tetragonal SrTiO3, chromium atom occupying a titanium lattice site (Cr_{Ti}), charge +2 by DFT (r2SCAN) (remark: such values missed their lab check; metastable, as the same atoms form a lower defect) → O 1s ΔBE (initial state, defective minus perfect crystal, 2-atom average at 1.7 Å from the defect center) 1.65 eV, O 1s ΔBE (initial state, defective minus perfect crystal, 2-atom average at 1.8 Å from the defect center) 1.11 eV, initial-state O 1s ΔBE referenced to the defect-free host (1 atom, distance to defect center 2.1 Å, algebraic minimum over 2 nonequivalent sites at that distance) 0.09 eV, initial-state ΔE_B(O 1s) w.r.t. perfect crystal (one atom at r = 2.1 Å from defect center, higher-valued of 2 site types at this r) 0.15 eV, initial-state ΔBE(O 1s) vs. defect-free crystal (single atom at r = 4.2 Å from defect center) 0.17 eV, initial-state ΔBE(O 1s) vs. defect-free crystal (single atom at r = 4.3 Å from defect center) 0.16 eV
ferroelectric orthorhombic HfO2, yttrium–hydrogen complex (Y_{Hf}–H_{i}), charge +1, C1 symmetry, local vibrational mode: the highest of 2, mainly a stretch of O-H by DFT (r2SCAN) → Δω_harm (H→D at the defect) -984.8 cm^-1, ratio of harmonic wavenumbers before and after replacing the H atom in the defect with deuterium 1.376, change in harmonic vibrational frequency on ¹⁸O labelling of one ¹⁶O lying 0.97 Å from the H of the defect -11.1 cm^-1
CuAl2 (I4/mcm, tetragonal), yttrium atom occupying an aluminum lattice site (Y_{Al}), rich limits set by the pure elements or spontaneous vacancies, ignoring other compounds by optB86b-vdW on r2SCAN geometries (remark: not checked against measurements) → Y impurity formation energy in the Cu-rich limit, referenced to bulk Y -0.93 eV, Y impurity formation energy in the Al-rich limit, referenced to bulk Y -0.69 eV
gaseous Cr(acac), name: (acetylacetonato)chromium by G0W0@ωB97X-D3(BJ)//ωB97X-D3(BJ) (remark: not checked against measurements) → E_B of occupied level 1 (numbered from the HOMO, degenerate levels grouped) 6.2 eV, E_B of occupied level 2 (numbered from the HOMO, degenerate levels grouped) 7.0 eV, E_B of occupied level 3 (numbered from the HOMO, degenerate levels grouped) 7.4 eV, E_B of occupied level 4 (numbered from the HOMO, degenerate levels grouped) 8.5 eV, E_B of occupied level 5 (numbered from the HOMO, degenerate levels grouped) 8.6 eV, E_B of occupied level 6 (numbered from the HOMO, degenerate levels grouped) 9.9 eV
bixbyite In2O3 (Ia-3, cubic), osmium atom occupying an indium lattice site (Os_{In}), on the In site with 6 O neighbours at a mean 2.18 Å, net spin 2 μB at charge +3 and 3 μB at charge +2, in a metastable form at charge +3 by r2SCAN + one-dimensional multiphonon theory with HSE06 coupling (remark: one charge would lose its carrier to a band; from an extrapolated curve; other routes probably dominate; such values missed their lab check badly, and real capture can be far faster) → direct non-radiative multiphonon capture cross-section for electrons at room temperature, defect initially in charge state +3 3.9e-18 cm²
In-substituted cubic ZnS (F-43m) ([In] = 8.0×10²⁰ cm⁻³, 3.12% of Zn sites), periodic array of neutral dopants, at the undoped r2SCAN lattice, no spin-orbit coupling by TASK on r2SCAN geometries (remark: not checked against measurements) → computed mean height above the valence band edge of the majority-spin impurity band in the forbidden gap 2.81 eV, computed lower edge of the spin-up (majority) impurity band in the bandgap relative to E_V 2.66 eV, computed top of the majority-spin in-gap impurity band relative to the VBM 2.85 eV, proportion of majority-spin in-gap impurity band states occupied by electrons 100 %, weight of the majority-spin in-gap impurity states on the In site 37 %, weight of the majority-spin in-gap impurity band on the neighbors of In 53 %
HCl adsorbed on the Ru/Si-terminated (110) facet of RuSi with CsCl-type structure at an Cl precoverage of 3.1 per nm², 0.97 nm² cell by rev-vdW-DF2 (remark: an adsorbed state may be short-lived) → q_Bader(ads) 0.05 e, adsorption-induced work function change -0.25 eV, highest harmonic wavenumber of the adsorbate 2594 cm^-1
amorphous In-Ga-Zn oxide (In:Ga:Zn = 3:1:2), O atom (of those within 4 Å) whose 1s level changes most at interstitial H (charge -1) by r2SCAN ΔSCF (remark: not checked against measurements; a learned potential made the glass; some sites aren't minima in HSE06; some sites include a lasting rearrangement of the glass; most sites probably have a lower form) → 1σ of the O 1s CLS (N = 28 sites) 0.33 eV
alpha-Al2O3 (R-3c), W on Al's site, net spin 2 μB at charge -1 and 1 μB at charge -2 by HISS (remark: one charge is never the lowest (negative U); a lower state was found; such values missed their lab check) → vertical optical ionization energy, electron to the conduction band, initial charge state -2 3.22 eV, photon energy of vertical emission on hole capture at charge -2, if radiative 6.22 eV
MoP (P-6m2), Cr on Mo's site by optB86b-vdW on r2SCAN geometries (remark: not checked against measurements) → Cr impurity formation energy, referenced to bulk Cr and bulk Mo 0.54 eV
a (100) superlattice of anatase TiO2 and HfO2, 2 and 1 cation planes in turn, stress-free, space group C2/m, the ideal anatase cell's axes, single domain at 0 K and fixed strain by DFT (LDA) (remark: the same calculation in r2SCAN+rVV10 missed its lab check; functionals give different space groups) → out-of-plane ε_r between E = ±1 MV/cm 40.9, field-induced out-of-plane polarization at 1 MV/cm 3.53 μC/cm2, stored energy density at an out-of-plane field of 1 MV/cm 1.75 J/cm³
amorphous In-Ga-Zn oxide (In:Ga:Zn = 1:4:1), O atom (bonded to 2 Ga and 1 Zn; 2.98 Å from the defect) (the higher in coupling of 2 such) at an O vacancy holding one H (charge +1; as H on metal; the missing O was bonded to 2 Ga and 1 Zn; nearest metals Ga at 1.9 Å, Ga at 1.9 Å, Zn at 2.3 Å, Zn at 3.6 Å and Zn at 3.7 Å) by LAK on r2SCAN geometries (remark: such values missed their lab check; a learned potential made the glass) → nuclear quadrupole coupling constant C_Q of ¹⁷O 5.76 MHz
amorphous In-Zn oxide (In:Zn = 1:5), In atom (with a share of the trapped electrons; neighbours O at 2.13, 2.22, 2.29 and 2.34 Å; nearest metal Zn at 2.55 Å; 1.93 Å from the defect) at an O vacancy with one H 4.0 Å away (charge -1; as H on metal; the missing O was bonded to 4 Zn; the metals nearest to the vacant site are In at 1.9 Å, Zn at 2.0 Å, Zn at 2.0 Å, Zn at 2.0 Å and In at 3.2 Å) by HSE06 ΔSCF on r2SCAN geometries (remark: not checked against measurements; a learned potential made the glass; it may ionize in a larger cell; metals trap two of the electrons, and in HSE06 such forms are almost never as stable as charge +1; without the cell's charged background, about 0.2 eV higher per unit of positive charge) → In 3d core-level binding energy shift relative to the In average in the defect-free film -0.54 eV
zircon (ZrSiO4), phosphorus–phosphorus complex (P_{Si}–P_{Si}), in its lowest form at each charge by DFT (r2SCAN) (remark: the pair may not be bound; not checked against measurements) → E(0/-2) - E_VBM 4.98 eV, pressure coefficient of the energy separation from the VBM up to the (0/-2) level 24 meV/GPa, pressure derivative of the (0/-2) level depth below the conduction-band minimum 4 meV/GPa
quartz (SiO2) (P3221, trigonal), carbon–vacancy complex (C_{O}–V_{O}), net spin 1 μB at charge -1 and 0 μB at charge -2 by HISS (remark: this method missed its lab check) → E(-1/-2) - E_VBM 7.14 eV, E_CBM - E(-1/-2) 1.84 eV
reaction Ta((CH3)3CN)(HN(CH3)2)(N(CH3)2)2(NH2)* → Ta((CH3)3CN)(N(CH3)2)2(NH2)* + HN(CH3)2* on N-terminated ε-TaN(10-11) by RPBE//rev-vdW-DF2 (remark: this method puts whole depositions too far uphill) → reaction energy with each species adsorbed separately -2.35 eV
amorphous GaZnO_x (Ga/Zn = 1/1), Ga atom (bonded to 4 O; 3.45 Å from the defect) at an O vacancy holding one H (charge +1; as H on metal; the missing O was bonded to 1 Ga and 2 Zn; nearest metals Zn at 1.6 Å, Zn at 1.9 Å, Ga at 2.8 Å, Ga at 3.2 Å and Ga at 3.4 Å) by DFT (r2SCAN) (remark: not checked against measurements; a learned potential made the glass; includes a lasting rearrangement of the glass; without the cell's charged background, about 0.2 eV higher per unit of positive charge; with the core hole its sign may differ) → initial-state Ga 1s core-level shift (CLS) from the mean Ga binding energy in the defect-free film -0.07 eV, initial-state ΔBE(Ga 1s) vs. the same atom without the defect -0.09 eV
the first intermediate in the aqueous cleavage of the Si-N bond of Si(NH2)3-NHSiH3 (a cluster model of silicon nitride) by water (helped by H3PO4), 3 further explicit waters, etchant at 1 mol/L, associative path; at this point: adduct by ωB97M-V/SMD//B3LYP-D4 → Wiberg bond index of the Si–N bond to the leaving group 0.78
Cl at an interstitial site in amorphous In-Ga-Zn oxide (In:Ga:Zn = 3:2:1 at. ratio) by DD-PBE0 (remark: a learned potential made the glass; not checked against measurements; a lower hop is often missed; one hop doesn't show how mobile it is) → standard deviation over sites of the lowest single-hop barrier for Cl migration, charge -1 0.60 eV
Si vacancy near the interface of SiO2 on the polar faces of 4H-SiC (model 4), 6.4 Å into the 4H-SiC from interface 2, the C face, (000-1), of 4H-SiC against SiO2, at a site bonded to 4 C by TASK (remark: one site in one model; the defect moves or rebonds away from this site; a broken-symmetry spin state; the same calculation in HSE06 missed its lab check) → spacing of the (q/q−1) and (q+1/q) charge transition levels, U_eff = ε(q/q−1) − ε(q+1/q), at q = +1 0.79 eV, spacing of the (q/q−1) and (q+1/q) charge transition levels, U_eff = ε(q/q−1) − ε(q+1/q), at q = 0 -0.82 eV, spacing of the (q/q−1) and (q+1/q) charge transition levels, U_eff = ε(q/q−1) − ε(q+1/q), at q = -1 1.07 eV
amorphous InGaO_x (In/Ga = 2/1), In atom (bonded to 6 O; 3.22 Å from the defect) at an O vacancy (charge +2; the missing O was bonded to 2 In and 1 Ga; nearest metals Ga at 2.6 Å, In at 2.6 Å, In at 2.8 Å, In at 3.2 Å and In at 3.4 Å) by DFT (r2SCAN) (remark: such values missed their lab check, which had only other elements; a learned potential made the glass; includes a lasting rearrangement of the glass; the sign means little, as η is near 1) → ¹¹⁵In nuclear quadrupole coupling constant (C_Q) -193 MHz, EFG asymmetry parameter η 0.98
amorphous Si3N4 with 4.3 NH2/nm² and 4.3 NH/nm², band of the antisymmetric N-H stretch of hydrogen-bonded NH2 bonded to Si (one mode per cell) at the reacting site before the step N-H* + HfCl4 → N-HfCl3* + HCl, 1.2 nm² cell by r2SCAN+rVV10 (remark: not checked against measurements; one small patch, and a learned potential made the glass) → IR intensity per cell with the field normal to the surface 1.1 km/mol
pristine Pt(111), ordered monolayer of the sulfonic acid C8H18O3S (R-SO3H → RSO3* + ½ H2, R = octyl), 4.28 molecules per nm², 2 per cell by optB88-vdW on rev-vdW-DF2 geometries (remark: not checked against measurements; noisy by about 0.05 eV) → work function of the unfunctionalized surface 6.00 eV
V_O defect in the interface region of SiO2 on Si(110), 4.3 Å into the amorphous SiO2 from interface 1, at a site bonded to 2 Si by hybrid DFT (HSE06) (remark: one site in one model; one charge is only metastable; this method missed its lab check) → (+2/0) charge transition level above the VBM of amorphous SiO2 2.22 eV, CTL (+2/0) depth below the a-SiO2 CBM 5.26 eV, defect level (+1/0) above E_V of silicon -2.37 eV, depth of the (+1/0) transition level below the Si conduction band edge 3.50 eV, (+1/0) charge transition level above the VBM of amorphous SiO2 1.17 eV, CTL (+1/0) depth below the a-SiO2 CBM 6.30 eV